compound & case & theory & net magnetic moment μ [μB/atom] & measured \\
\hline
ilmenite-type MnNiO₃ & (0001) plane strained biaxially by -2% & optB88-vdW+U & 0.20 & unstrained MnNiO3 (ilmenite, R-3): saturation moment per atom 0.14 μB (approximate, per formula unit) \\